Calculated properties

Q: What does LDA give for a neutral tin monovacancy in Mg$_5$Sn$_2$ in C2/c, No. 15 (calculated in a cell of 28 atoms)?
A: The density of states within about 0.4 eV of the Fermi level is 0.358 states/eV per atom.

Task: estimate the r²SCAN result for aluminum substituting for gallium (8-fold site) in Y$_2$Pt$_4$NiGa$_3$ in C222, No. 21 (1-in-9 replacement).
Answer: substitution energy -0.40 eV

Q: What does HSE give for Pb substituting for Ge in Sc2GeTe4 in C2/m (1 in 5)?
A: The computed widest gap near the Fermi level is 0.833 eV and the computed gap between filled and empty levels is 0.833 eV.

Q: What does LAK give for Rb$_2$TeBrCl$_3$I$_2$ in Cm, No. 8 (remark: doubtful: it includes the strain energy of another functional's geometry)?
A: The energy of formation is -1.34 eV/atom.

Q: What does GGA-PBEsol give for Sb substituting for Sn in AgSn2Bi in P21/m (1 in 12)?
A: The lattice constant a is 4.218 Å, the lattice constant b is 8.541 Å, the lattice constant c is 5.950 Å, the mean distance from the doped site to its 12 nearest neighbours is 3.353 Å and the change in volume per atom is 0.054 %.

Task: estimate the r²SCAN result for CaAu3Al7 in R-3c.
Answer: density of states within about 0.4 eV of the Fermi level 0.330 states/eV per atom

Q: What does MACE-MPA-0 (machine-learned potential) give for cobaltite (cobalt arsenide sulfide)?
A: The energy of formation is -0.44 eV/atom.

Q: What does WC give for a neutral molybdenum antisite on the aluminum site (next to 10 Mo and 2 Nb) in Nb$_3$Mo$_9$Al$_4$ in P$\bar{4}$m2, No. 115 (calculated in a cell of 32 atoms)?
A: The density of states within about 0.4 eV of the Fermi level is 0.552 states/eV per atom.

Q: What does WC give for a neutral Sc vacancy (site 1 of 6) in MgSc3N in P1 (30-atom cell)?
A: The density of states within about 0.4 eV of the Fermi level is 1.007 states/eV per atom.

Q: What does GGA-PBEsol give for Zr substituting for Cu in Cu2ZnSnS4 in I-42m (1 in 10) (remark: doubtful)?
A: The net spin moment of the cell is 0.423 μB and the largest spin moment on one atom is 0.063 μB.

Q: What does HSE give for a film, in (100) orientation, of CaFe$_2$SiP (thickness ≈ 8 Å, Sr substituted for the outermost Ca) (remark: doubtful)?
A: The work function is 3.32 eV.

Q: What does GGA-PBEsol give for a neutral Se-on-Mg antisite in MgAl2Se4 in P-42m (28-atom cell, from the pure elements)?
A: The defect formation energy is 3.68 eV.

Task: estimate the HSEsol result for Ba$_3$Sr$_2$CaO$_6$ in P$\bar{6}$2m, No. 189.
Answer: computed band gap 4.03 eV

Q: What does r²SCAN+SOC give for Y$_2$Pt$_2$Sn(100) in P4/mbm, No. 127 (t$_{film}$ = 3.8 Å)?
A: The work function is 3.26 eV.

Task: estimate the HISS result for the (100) surface of SrRuPF in P4/nmm (10.0 Å film).
Answer: work function 3.48 eV

Task: estimate the HSE result for Mg3Pd4Al2 in P-3m1.
Answer: density of states within about 0.2 eV of the Fermi level 0.303 states/eV per atom

Q: What does vdW-DF2 give for AgZnTe$_2$(110) in I$\bar{4}$2d, No. 122 (t$_{film}$ = 6.6 Å) (remark: doubtful: it includes the strain energy of another functional's geometry)?
A: The surface energy is 0.30 J/m2.

Task: estimate the LDA result for a neutral antimony monovacancy (site 3 of 4) in ordered In$_{0.8}$Al$_{0.2}$P$_{0.2}$Sb$_{0.8}$ in R3m, No. 160 (supercell size: 30 atoms, reference: pure elements) (remark: doubtful: it includes the strain energy of another functional's geometry).
Answer: defect formation energy 2.40 eV

Task: estimate the v2-sregTM result for HfTiP in P31m, No. 157.
Answer: density of states within about 0.4 eV of the Fermi level 0.817 states/eV per atom

Task: estimate the r²SCAN-L result for a neutral tin monovacancy (next to 1 Ge and 3 Sn) in ordered Sn$_{0.375}$Ge$_{0.375}$Si$_{0.25}$ in R3m, No. 160 (calculated in a cell of 32 atoms).
Answer: density of states within about 0.4 eV of the Fermi level 0.238 states/eV per atom

Task: estimate the SevenNet-0 (machine-learned potential) result for Mo$_3$GaB$_3$ in Imm2, No. 44.
Answer: volume 11.6 Å³/atom

Q: What does HISS give for neutral boron at an interstitial site in Sr$_2$RuRhSi$_2$ in P$\bar{4}$m2, No. 115 (calculated in a cell of 24 atoms)?
A: The density of states within about 0.4 eV of the Fermi level is 0.296 states/eV per atom.

Q: What does PET-OMat-S (machine-learned potential) give for CaRhCoP$_2$(100) in I$\bar{4}$m2, No. 119 (t$_{film}$ = 7.8 Å)?
A: The surface energy is 1.00 J/m2.

Task: estimate the LAK result for Pt$_3$TiNi$_2$Al$_9$ in R3, No. 146 (remark: doubtful: it includes the strain energy of another functional's geometry).
Answer: energy of formation -0.64 eV/atom

Q: What does r²SCAN give for Pd$_6$BBi$_2$(111) in Fm$\bar{3}$m, No. 225 (t$_{film}$ = 9.6 Å) (remark: doubtful)?
A: The density of states within about 0.2 eV of the Fermi level is 0.498 states/eV per atom.

Q: What does r²SCAN+D3(BJ) give for gallium substituting for silicon (site 2 of 2) in MgBeSi$_2$As$_4$ in I$\bar{4}$, No. 82 (1-in-10 replacement)?
A: The computed widest gap near the Fermi level is 1.473 eV and the computed gap between filled and empty levels is 0.000 eV.

Q: What does r²SCAN give for MgCd$_3$Ga$_5$ in Fmm2, No. 42?
A: The volume is 19.5 Å³/atom.

Task: estimate the r²SCAN result for Zr$_2$Cu$_2$Zn in P4/mbm, No. 127.
Answer: lattice constant a 6.872 Å and lattice constant c 3.579 Å

Q: What does HSE give for Li$_2$ZnSiSeSTe$_2$ in P1, No. 1 (remark: doubtful)?
A: The mean electron mass is 0.30 m_e.

Q: What does optB88-vdW give for tungsten substituting for ruthenium in ruthenium diboride (RuB$_2$) in Pmmn, No. 59 (1-in-8 replacement) (remark: doubtful: it includes the strain energy of another functional's geometry)?
A: The substitution energy is -0.43 eV.

Task: estimate the HSE result for a neutral strontium antisite on the tantalum site in 6H-Ba$_3$SrTa$_2$O$_9$ (supercell size: 30 atoms, reference: pure elements) (remark: doubtful: it includes the strain energy of another functional's geometry).
Answer: defect formation energy 10.32 eV

Q: What does r²SCAN give for Rh3Pd in I4/mmm?
A: The density of states within about 0.2 eV of the Fermi level is 1.487 states/eV per atom and the mean Fermi velocity is 3.514 10⁵ m/s.